formula; symmetry; case; theory; remark; result
cubic Li₃Ag; Fm3̄m; neutral Ag monovacancy (V_Ag), calculated in a cell of 32 atoms; r2SCAN; -; density of states N(E) averaged over approximately E_F ± 0.4 eV 0.342 states/eV per atom
monoclinic Hf₃VN₄; C2/m; -; PBEsol; -; density of states N(E) averaged over approximately E_F ± 0.4 eV 0.447 states/eV per atom
orthorhombic NbW₂MoSe₈; Pmm2; -; PBE+D3(BJ); -; density of states N(E) averaged over approximately E_F ± 0.4 eV 0.266 states/eV per atom
cubic Li₂AuGe; F4̄3m; neutral Li monovacancy (V_Li) (next to 4 Au and 4 Li), calculated in a cell of 32 atoms; PBE+D3(BJ); -; density of states N(E) averaged over approximately E_F ± 0.4 eV 0.268 states/eV per atom
monoclinic IrPt₃Si₄; Pm; Sb atom occupying a Si lattice site (Sb_Si) (site 4 of 4), substituted fraction x = 1/16; PBE; -; density of states N(E) averaged over approximately E_F ± 0.4 eV 0.250 states/eV per atom
trigonal TaNbSeSTe₂; P3m1; P atom occupying a S lattice site (P_S) (next to 3 Nb), substituted fraction x = 1/6; r²SCAN+D3(BJ); -; density of states N(E) averaged over approximately E_F ± 0.4 eV 0.676 states/eV per atom
mitrofanovite Pt3Te4; R-3m; P substituting for Te (site 2 of 2), 1 in 16; LDA; -; density of states N(E) averaged over approximately E_F ± 0.4 eV 0.365 states/eV per atom
Rh3Se8; R-3; -; r2SCAN; -; density of states N(E) averaged over approximately E_F ± 0.4 eV 0.278 states/eV per atom
Cu6Te2SSe3; P3m1; -; PBE+D3(BJ); -; density of states N(E) averaged over approximately E_F ± 0.4 eV 0.338 states/eV per atom
orthorhombic SrPbHfRuO₆; Pmmm; -; LDA; -; "density of states N(E) averaged over approximately E_F ± 0.4 eV 0.438 states/eV per atom; maximum local spin moment 0.000 μ_B"
rhombohedral ordered Ta₀.₅Nb₀.₅C; R3̄m; -; WC; -; density of states N(E) averaged over approximately E_F ± 0.4 eV 0.343 states/eV per atom
pyrite-type platinum diantimonide; Pa3̄; -; PBEsol; -; density of states N(E) averaged over approximately E_F ± 0.4 eV 0.179 states/eV per atom
double perovskite Ba₂MnMoO₆; Fm3̄m; Rb atom occupying a Ba lattice site (Rb_Ba), dopant: Rb, 25%; LAK; -; "density of states N(E) averaged over approximately E_F ± 0.4 eV 0.101 states/eV per atom; net spin magnetization integrated over the cell 9 μ_B; maximum local spin moment 4.118 μ_B"
cubic LiPd₂Sn; Fm3̄m; Fe atom occupying a Pd lattice site (Fe_Pd), substituted fraction x = 1/16; AM05; -; "density of states N(E) averaged over approximately E_F ± 0.4 eV 0.442 states/eV per atom; electron spin polarization in an energy window around E_F -9.59 %; net spin magnetization integrated over the cell 2.086 μ_B; maximum local spin moment 2.283 μ_B"
δ1-molybdenum mononitride; -; -; r2SCAN; -; density of states N(E) averaged over approximately E_F ± 0.4 eV 0.541 states/eV per atom
platinum diselenide (PtSe₂); -; Sb atom occupying a Se lattice site (Sb_Se) in a sheet, dopant: Sb, 4.17%; PBEsol; -; density of states N(E) averaged over approximately E_F ± 0.4 eV 0.165 states/eV per atom
triclinic Ca₆Cu₃Al₁₉Sn₂; P1; short dopant–dopant distance; PBEsol; -; "density of states N(E) averaged over approximately E_F ± 0.4 eV 0.294 states/eV per atom; pair interaction energy (negative = attractive) 0.430 eV"
monoclinic Ru₃Pt₅; C2/m; neutral Ru antisite on the Pt site (Ru_Pt) (next to 7 Pt and 5 Ru), calculated in a cell of 24 atoms; PBEsol; -; density of states N(E) averaged over approximately E_F ± 0.4 eV 1.052 states/eV per atom
rhombohedral Ru₂Pt; R32; neutral Ru antisite on the Pt site (Ru_Pt), calculated in a cell of 24 atoms; PBEsol; -; density of states N(E) averaged over approximately E_F ± 0.4 eV 1.062 states/eV per atom
monoclinic BaMg₂Al₂; Cm; -; PBE; -; density of states N(E) averaged over approximately E_F ± 0.4 eV 0.557 states/eV per atom
monoclinic Ge₇C; Cm; -; MS2; -; density of states N(E) averaged over approximately E_F ± 0.4 eV 0.084 states/eV per atom
trigonal ordered W₀.₅Mo₀.₅N; P3m1; O atom occupying a N lattice site (O_N) (site 3 of 4), substituted fraction x = 1/16; PBEsol; -; density of states N(E) averaged over approximately E_F ± 0.4 eV 0.378 states/eV per atom
orthorhombic HfTaN₂; Amm2; -; PBEsol; -; density of states N(E) averaged over approximately E_F ± 0.4 eV 0.317 states/eV per atom
CSi3; R3m; B substituting for Si (next to 1 C), 1 in 21; PBE; doubtful; density of states N(E) averaged over approximately E_F ± 0.4 eV 0.184 states/eV per atom
cubic ordered Nb₃Al₀.₅In₀.₅; Pm3̄; neutral Nb antisite on the In site (Nb_In), calculated in a cell of 32 atoms; rSCAN; -; density of states N(E) averaged over approximately E_F ± 0.4 eV 1.137 states/eV per atom
HfNb3N4; Imm2; neutral Nb-on-Hf antisite, 32-atom cell; PBE; -; density of states N(E) averaged over approximately E_F ± 0.4 eV 0.287 states/eV per atom
cubic PtHgSn; F4̄3m; Ga atom occupying a Pt lattice site (Ga_Pt), substituted fraction x = 1/8; PBEsol; -; density of states N(E) averaged over approximately E_F ± 0.4 eV 0.388 states/eV per atom
BiRuO3; R3c; -; r2SCAN; -; density of states N(E) averaged over approximately E_F ± 0.4 eV 0.659 states/eV per atom
hexagonal RhCo₂; P6̄m2; Au atom occupying a Co lattice site (Au_Co) (site 3 of 5), dopant: Au, 4.17%; vdW-DF-C09; -; "density of states N(E) averaged over approximately E_F ± 0.4 eV 1.183 states/eV per atom; electron spin polarization in an energy window around E_F -27.79 %; net spin magnetization integrated over the cell 47.68 μ_B; maximum local spin moment 1.883 μ_B"
trigonal TaMoN₂; P3m1; neutral N monovacancy (V_N) (site 3 of 4), calculated in a cell of 32 atoms; vdW-DF-C09; -; density of states N(E) averaged over approximately E_F ± 0.4 eV 0.337 states/eV per atom
orthorhombic TiVNb₂O₈; Immm; -; PBEsol; -; "density of states N(E) averaged over approximately E_F ± 0.4 eV 0.466 states/eV per atom; electron spin polarization in an energy window around E_F 50.69 %; maximum local spin moment 1.637 μ_B; VNbO₄–TiNbO₄ mixing energy (Cmmm endmembers as reference) -7.775 meV per atom"
B2 AlNi; -; -; LDA; -; density of states N(E) averaged over approximately E_F ± 0.4 eV 0.439 states/eV per atom